Computed values

isolated neutral Na–Ni atom pair, pair potential normalized to the Coulomb repulsion of the bare nuclei, lowest electronic state obtained
functional: scalar-relativistic r2SCAN
remark: not checked against measurements
screening function (1 Å apart): 0.0106
screening function (1.1 Å apart): 0.00703
screening function (1.2 Å apart): 0.00467
screening function (1.3 Å apart): 0.00312
screening function (1.4 Å apart): 0.00210
screening function (1.5 Å apart): 0.00142

an isolated pair of neutral K and Hf atoms, lowest electronic state found, the interaction energy over the bare nuclei's repulsion
functional: scalar-relativistic r2SCAN
remark: not checked against measurements
screening function (0.3 Å apart): 0.120
screening function (0.35 Å apart): 0.0935
screening function (0.4 Å apart): 0.0736
screening function (0.45 Å apart): 0.0580
screening function (0.5 Å apart): 0.0460
screening function (0.6 Å apart): 0.0302

an isolated pair of neutral Ca and Ba atoms, lowest electronic state found, the interaction energy over the bare nuclei's repulsion
functional: scalar-relativistic r2SCAN
remark: not checked against measurements
screening function (0.25 Å apart): 0.175
screening function (0.3 Å apart): 0.135
screening function (0.35 Å apart): 0.106
screening function (0.4 Å apart): 0.0856
screening function (0.45 Å apart): 0.0703
screening function (0.5 Å apart): 0.0581

an isolated pair of neutral Mo and I atoms, lowest electronic state found, the interaction energy over the bare nuclei's repulsion
functional: scalar-relativistic r2SCAN
remark: not checked against measurements
screening function (0.8 Å apart): 0.0159
screening function (0.9 Å apart): 0.0114
screening function (1 Å apart): 0.00833
screening function (1.1 Å apart): 0.00613
screening function (1.2 Å apart): 0.00452
screening function (1.3 Å apart): 0.00332

isolated neutral Rb–Cs atom pair, pair potential normalized to the Coulomb repulsion of the bare nuclei, lowest electronic state obtained
functional: scalar-relativistic r2SCAN
remark: not checked against measurements
screening function (3.75 Å apart): -1.4e-05

an isolated pair of neutral Ni and Zn atoms, lowest electronic state found, the interaction energy over the bare nuclei's repulsion
functional: scalar-relativistic r2SCAN
remark: not checked against measurements
screening function (2 Å apart): -5.79e-05
screening function (2.2 Å apart): -0.000138

isolated neutral Pd–Ir atom pair, pair potential normalized to the Coulomb repulsion of the bare nuclei, lowest electronic state obtained
functional: scalar-relativistic r2SCAN
remark: not checked against measurements
screening function (0.9 Å apart): 0.00738
screening function (1 Å apart): 0.00495

an isolated pair of neutral Br and Pb atoms, lowest electronic state found, the interaction energy over the bare nuclei's repulsion
functional: scalar-relativistic r2SCAN
remark: not checked against measurements; lacks spin-orbit coupling, which matters here
screening function (1.1 Å apart): 0.00434
screening function (1.2 Å apart): 0.00310
screening function (1.3 Å apart): 0.00222
screening function (1.4 Å apart): 0.00158
screening function (1.5 Å apart): 0.00111
screening function (1.6 Å apart): 0.000759

isolated neutral Ca–La atom pair, pair potential normalized to the Coulomb repulsion of the bare nuclei, lowest electronic state obtained
functional: scalar-relativistic r2SCAN
remark: not checked against measurements; r2SCAN's free La atom has a configuration that isn't the lowest in CCSD(T)
screening function (1 Å apart): 0.0108
screening function (1.1 Å apart): 0.00790
screening function (1.2 Å apart): 0.00585
screening function (1.3 Å apart): 0.00436
screening function (1.4 Å apart): 0.00329
screening function (1.5 Å apart): 0.00247

isolated neutral Ar–Hf atom pair, pair potential normalized to the Coulomb repulsion of the bare nuclei, lowest electronic state obtained
functional: scalar-relativistic r2SCAN
remark: not checked against measurements
screening function (0.3 Å apart): 0.121
screening function (0.35 Å apart): 0.0943
screening function (0.4 Å apart): 0.0745
screening function (0.45 Å apart): 0.0588
screening function (0.5 Å apart): 0.0467
screening function (0.6 Å apart): 0.0306

isolated neutral Co–I atom pair, pair potential normalized to the Coulomb repulsion of the bare nuclei, lowest electronic state obtained
functional: scalar-relativistic r2SCAN
remark: not checked against measurements
screening function (0.3 Å apart): 0.129
screening function (0.35 Å apart): 0.101
screening function (0.4 Å apart): 0.0810
screening function (0.45 Å apart): 0.0653
screening function (0.5 Å apart): 0.0517
screening function (0.6 Å apart): 0.0333

an isolated pair of neutral Sc and Mo atoms, lowest electronic state found, the interaction energy over the bare nuclei's repulsion
functional: scalar-relativistic r2SCAN
remark: not checked against measurements
screening function (0.25 Å apart): 0.182
screening function (0.3 Å apart): 0.145
screening function (0.35 Å apart): 0.115
screening function (0.4 Å apart): 0.0911
screening function (0.45 Å apart): 0.0735
screening function (0.5 Å apart): 0.0602

an isolated pair of neutral Mg and Hf atoms, lowest electronic state found, the interaction energy over the bare nuclei's repulsion
functional: scalar-relativistic r2SCAN
remark: not checked against measurements; lacks spin-orbit coupling, which matters here
screening function (0.9 Å apart): 0.0115
screening function (1 Å apart): 0.00852
screening function (1.1 Å apart): 0.00625
screening function (1.2 Å apart): 0.00457
screening function (1.3 Å apart): 0.00337
screening function (1.4 Å apart): 0.00252

isolated neutral Co–Y atom pair, pair potential normalized to the Coulomb repulsion of the bare nuclei, lowest electronic state obtained
functional: scalar-relativistic r2SCAN
remark: not checked against measurements; r2SCAN's free Co atom has a configuration that isn't the lowest in CCSD(T)
screening function (1.5 Å apart): 0.000315
screening function (1.6 Å apart): 1.5e-05
screening function (1.8 Å apart): -0.000267
screening function (2 Å apart): -0.000328

isolated neutral Co–In atom pair, pair potential normalized to the Coulomb repulsion of the bare nuclei, lowest electronic state obtained
functional: scalar-relativistic r2SCAN
remark: not checked against measurements; r2SCAN's free Co atom has a configuration that isn't the lowest in CCSD(T)
screening function (1.6 Å apart): 0.000803
screening function (1.8 Å apart): 0.000265
screening function (2 Å apart): -1.17e-05
screening function (2.2 Å apart): -0.000172

isolated neutral Te–Ir atom pair, pair potential normalized to the Coulomb repulsion of the bare nuclei, lowest electronic state obtained
functional: scalar-relativistic r2SCAN
remark: not checked against measurements; lacks spin-orbit coupling, which matters here
screening function (1.2 Å apart): 0.00274
screening function (1.3 Å apart): 0.00190
screening function (1.4 Å apart): 0.00129
screening function (1.5 Å apart): 0.000842
screening function (1.6 Å apart): 0.000524
screening function (1.8 Å apart): 0.000142

isolated neutral V–Sb atom pair, pair potential normalized to the Coulomb repulsion of the bare nuclei, lowest electronic state obtained
functional: scalar-relativistic r2SCAN
remark: not checked against measurements
screening function (0.6 Å apart): 0.0377
screening function (0.7 Å apart): 0.0254
screening function (0.8 Å apart): 0.0180
screening function (0.9 Å apart): 0.0132

an isolated pair of neutral Co and Pd atoms, lowest electronic state found, the interaction energy over the bare nuclei's repulsion
functional: scalar-relativistic r2SCAN
remark: not checked against measurements; r2SCAN's free Co atom has a configuration that isn't the lowest in CCSD(T)
screening function (1.5 Å apart): 0.000761
screening function (1.6 Å apart): 0.000409
screening function (1.8 Å apart): -2.31e-05
screening function (2 Å apart): -0.000225

isolated neutral B–Ca atom pair, pair potential normalized to the Coulomb repulsion of the bare nuclei, lowest electronic state obtained
functional: scalar-relativistic r2SCAN
remark: not checked against measurements
screening function (0.1 Å apart): 0.523
screening function (0.125 Å apart): 0.461
screening function (0.15 Å apart): 0.410
screening function (0.2 Å apart): 0.330
screening function (0.25 Å apart): 0.264
screening function (0.3 Å apart): 0.212

isolated neutral F–Tc atom pair, pair potential normalized to the Coulomb repulsion of the bare nuclei, lowest electronic state obtained
functional: scalar-relativistic r2SCAN
remark: not checked against measurements
screening function (0.5 Å apart): 0.0699
screening function (0.6 Å apart): 0.0457
screening function (0.7 Å apart): 0.0291

isolated neutral S–Ta atom pair, pair potential normalized to the Coulomb repulsion of the bare nuclei, lowest electronic state obtained
functional: scalar-relativistic r2SCAN
remark: not checked against measurements
screening function (0.25 Å apart): 0.160
screening function (0.3 Å apart): 0.122
screening function (0.35 Å apart): 0.0954
screening function (0.4 Å apart): 0.0756
screening function (0.45 Å apart): 0.0601
screening function (0.5 Å apart): 0.0479

isolated neutral Be–Rh atom pair, pair potential normalized to the Coulomb repulsion of the bare nuclei, lowest electronic state obtained
functional: scalar-relativistic r2SCAN
remark: not checked against measurements
screening function (0.9 Å apart): 0.0159
screening function (1 Å apart): 0.0103
screening function (1.1 Å apart): 0.00654
screening function (1.2 Å apart): 0.00403
screening function (1.3 Å apart): 0.00211
screening function (1.4 Å apart): 0.000668

isolated neutral H–He atom pair, pair potential normalized to the Coulomb repulsion of the bare nuclei, lowest electronic state obtained
functional: scalar-relativistic r2SCAN
remark: not checked against measurements
screening function (0.6 Å apart): 0.128
screening function (0.7 Å apart): 0.107
screening function (0.8 Å apart): 0.0909
screening function (0.9 Å apart): 0.0763
screening function (1 Å apart): 0.0633
screening function (1.1 Å apart): 0.0520

an isolated pair of neutral Ni and Mo atoms, lowest electronic state found, the interaction energy over the bare nuclei's repulsion
functional: scalar-relativistic r2SCAN
remark: not checked against measurements
screening function (0.6 Å apart): 0.0358
screening function (0.7 Å apart): 0.0224
screening function (0.8 Å apart): 0.0144
screening function (0.9 Å apart): 0.00950
screening function (1 Å apart): 0.00634
screening function (1.1 Å apart): 0.00421

isolated neutral Si–In atom pair, pair potential normalized to the Coulomb repulsion of the bare nuclei, lowest electronic state obtained
functional: scalar-relativistic r2SCAN
remark: not checked against measurements
screening function (0.6 Å apart): 0.0453
screening function (0.7 Å apart): 0.0326
screening function (0.8 Å apart): 0.0230
screening function (0.9 Å apart): 0.0159
screening function (1 Å apart): 0.0110
screening function (1.1 Å apart): 0.00775

isolated neutral Be–Co atom pair, pair potential normalized to the Coulomb repulsion of the bare nuclei, lowest electronic state obtained
functional: scalar-relativistic r2SCAN
remark: not checked against measurements; r2SCAN's free Co atom has a configuration that isn't the lowest in CCSD(T)
screening function (1.2 Å apart): 0.00379
screening function (1.3 Å apart): 0.00205
screening function (1.4 Å apart): 0.000799
screening function (1.5 Å apart): -8.87e-05
screening function (1.6 Å apart): -0.000702

isolated neutral La–Os atom pair, pair potential normalized to the Coulomb repulsion of the bare nuclei, lowest electronic state obtained
functional: scalar-relativistic r2SCAN
remark: not checked against measurements
screening function (0.4 Å apart): 0.0574
screening function (0.45 Å apart): 0.0449
screening function (0.5 Å apart): 0.0359
screening function (0.6 Å apart): 0.0237
screening function (0.7 Å apart): 0.0158
screening function (0.8 Å apart): 0.0107

isolated neutral Ar–I atom pair, pair potential normalized to the Coulomb repulsion of the bare nuclei, lowest electronic state obtained
functional: scalar-relativistic r2SCAN
remark: not checked against measurements
screening function (0.25 Å apart): 0.180
screening function (0.3 Å apart): 0.142
screening function (0.35 Å apart): 0.112
screening function (0.4 Å apart): 0.0902
screening function (0.45 Å apart): 0.0739
screening function (0.5 Å apart): 0.0618

isolated neutral Li–Sr atom pair, pair potential normalized to the Coulomb repulsion of the bare nuclei, lowest electronic state obtained
functional: scalar-relativistic r2SCAN
remark: not checked against measurements
screening function (0.35 Å apart): 0.156
screening function (0.4 Å apart): 0.131
screening function (0.45 Å apart): 0.109
screening function (0.5 Å apart): 0.0908
screening function (0.6 Å apart): 0.0645
screening function (0.7 Å apart): 0.0479

an isolated pair of neutral Ne and Br atoms, lowest electronic state found, the interaction energy over the bare nuclei's repulsion
functional: scalar-relativistic r2SCAN
remark: not checked against measurements
screening function (1.6 Å apart): 0.00185
screening function (1.8 Å apart): 0.000987
screening function (2 Å apart): 0.000501
screening function (2.2 Å apart): 0.000240
screening function (2.4 Å apart): 0.000107
screening function (2.6 Å apart): 4.06e-05

isolated neutral O–La atom pair, pair potential normalized to the Coulomb repulsion of the bare nuclei, lowest electronic state obtained
functional: scalar-relativistic r2SCAN
remark: not checked against measurements
screening function (0.6 Å apart): 0.0448
screening function (0.7 Å apart): 0.0317

isolated neutral Kr–In atom pair, pair potential normalized to the Coulomb repulsion of the bare nuclei, lowest electronic state obtained
functional: scalar-relativistic r2SCAN
remark: not checked against measurements
screening function (2.2 Å apart): 0.000236
screening function (2.4 Å apart): 0.000128
screening function (2.6 Å apart): 6.74e-05
screening function (2.8 Å apart): 3.3e-05
screening function (3 Å apart): 1.4e-05
screening function (3.25 Å apart): 2.36e-06